DFT results

Task: estimate the r2SCAN+rVV10 result for F/HfN(100) with 9.8 F atoms nm⁻² adsorbed on the originally clean surface (0.81 nm² cell) (remark: a rebuilt layer, which a real surface needn't reach; from a provisional projection; r2SCAN+rVV10's magnetism here may be an artefact).
Answer: mean F-Hf ICOHP for added F bonded to 2 Hf -4.34 eV and ICOBI-derived mean bond order of F–Hf bonds formed by added F having 2 Hf in the first coordination shell 0.44

Q: What does HSE06 on r2SCAN geometries give for an O atom (bonded to 3 Ga; 2.85 Å from the defect) at interstitial H (charge -1; as a hydroxyl; nearest metals Ga at 2.4 Å, Ga at 2.5 Å, Ga at 2.7 Å, Ga at 3.3 Å and Ga at 3.3 Å) in Ga2O3 with an amorphous structure (remark: such values missed their lab check; a learned potential made the glass; metals trap two of the electrons; includes a lasting rearrangement of the glass)?
A: The ¹⁷O QCC (C_Q) is 6.53 MHz.

Task: estimate the DFT (r2SCAN) result for the Si–Hf complex (Si_Ge–Hf_Ge) in alpha-quartz germanium dioxide (P3_121) (charge 0, atom: Si with 4 O at 1.61 to 1.64 Å, part of the defect).
Answer: ground-state q_Bader(Si) 3.23 e

Task: estimate the hybrid DFT (HSE06) result for Pd substituting for Hf in monoclinic hafnium oxide (P2_1/c) (charge +1, spin 1/2, about C1 symmetry, nucleus: Hf with 7 O at 2.04 to 2.26 Å, 4.73 Å from the atom with the most spin) (remark: hardly checked against measurements for such a metal; the isotropic part lacks core polarization).
Answer: ¹⁷⁷Hf Fermi contact hyperfine interaction 0.34 MHz and axial part (A∥ − A_iso)/2 of the ¹⁷⁷Hf hyperfine tensor 0.56 MHz

Task: estimate the r2SCAN on r2SCAN+rVV10 geometries result for a surface Ta atom (bonded to 10 Ta, and to 2 C of the adsorbate; 0.1 Å above the adsorbate-free surface's top heavy atom; one of 3 alike) beside the adsorbed product of the step RuCp2 → Ru(C5H5)* + C5H5* on bare Ta(110) (coverage 0.81 per nm²) (remark: the product may have lower forms).
Answer: Bader atomic charge q(Ta) in the electronic ground state 0.31 e, Bader charge on Ta in the core-hole state, including the charge of the hole -0.42 e and max–min spread in initial-state Ta 4f7/2 chemical shifts among like atoms 0.27 eV

Task: estimate the LAK + Landauer transport result for Ni at the Σ7 (111) twist grain boundary of fcc Cu (substituting for Cu, 0.86 solute atoms per nm²) (remark: the same calculation in r2SCAN missed its lab check on pure metals' clean boundaries; the solute hardly binds there; the solute's site lies off the boundary plane; the solute changed the boundary's structure; may not be converged).
Answer: RA_doped − RA_clean 0.011 fΩ m², specific resistance (resistance × area) 0.116 fΩ m², mean electron reflection probability 11.5 % and specific Landauer conductance (per unit area) 0.9880 ×10¹⁵ S/m²

Q: What does optB86b-vdW give for a ZrS2-supported ZrSSe layer (Se-Zr-S bottom to top) in the registry halfway between AbC AbC and AbC BcA (sites lettered from the bottom, anions in capitals, strained to a common lattice) (remark: not checked against measurements)?
A: The out-of-plane potential difference (top minus bottom, in vacuum) is 43.0 mV.

Q: What does B3LYP-D4/C-PCM give for TS1 of In(OH)2(H2O)-PH2 + H2O (In–P scission, NH3-assisted, aqueous, InP cluster model) (3 further explicit waters, etchant at 1 mol/L, hydrolysis; at this point: H transfer)?
A: The unsigned wavenumber of the imaginary mode is 424 cm^-1.